Task: estimate the DFT-r2SCAN result for a Ga atom (bonded to 4 O; 3.19 Å from the defect) at interstitial H (charge +1; as a hydroxyl; nearest metals Zn at 2.3 Å, Ga at 2.4 Å, Zn at 2.8 Å, Zn at 2.9 Å and Zn at 3.1 Å) in amorphous InGaZnO4 with a low mass density of 5.53 g cm⁻³ (remark: such values missed their lab check; a learned potential made the glass; the sign means little, as η is near 1).
Answer: ⁷¹Ga quadrupole coupling constant (C_Q) -8.7 MHz and EFG asymmetry parameter η 1